compound & space group & theory & formation energy [eV per atom] \\
\hline
TlLa4Te3 & I4/mmm & r2SCAN+rVV10 & -1.55 \\
Ti$_{3}$Ta$_{2}$C$_{4}$ & #164 & r²SCAN & -0.91 \\